First-principles data

Crystal & Symmetry & Functional & Remark & net spin moment [μB/atom] \\
\hline
AuIn & Cmcm, orthorhombic & r2SCAN & - & 0.00 \\
RbSb4F13 & I4/m & r2SCAN+D3 & - & 0.00 \\
L10 NiCu & - & PBEsol & - & 0.00 \\
Cs$_3$FeSe$_2$I$_2$ & Immm, orthorhombic & r2SCAN+rVV10 & - & 0.00 \\
Ba2InTaO6 & Fm-3m & HSE06 & - & 0.00 \\
SrPbF$_4$ & P4/mmm, tetragonal & r2SCAN+rVV10 & - & 0.00 \\
SmTmO$_2$Cl$_2$ & Pmma, orthorhombic & PBE & 4f moments left out & 0.00 \\
MnVO3 & Im-3 & r2SCAN & - & 0.70 \\
CuMnBr$_4$ & P2/c, monoclinic & r2SCAN+U+rVV10 & - & 0.67 \\
half-Heusler HfCoAs & - & r2SCAN & - & 0.00 \\
SrI2 & C2/m & LDA & - & 0.00 \\
Na2CuTaSe4 & Fddd & HSE06 & - & 0.00 \\